Calculated properties

Compound  Space group  Method  Formation energy [eV/atom]
Cd4PTe2Br  Pmm2  PET-OMat-S+D3(BJ) (machine-learned potential)  -0.3
AgInSSe  Cc  GGA-PBEsol  -0.4